Computed values

According to r²SCAN, Ba4Ga3Ge (No. 25) has a G-modulus of 15.4 GPa, an E-modulus of 38.2 GPa, a Poisson's ratio σ of 0.24, a density ρ of 4.91 g/cm³, an inverse volume compressibility of 23.7 GPa and a universal elastic anisotropy (AU) of 0.83.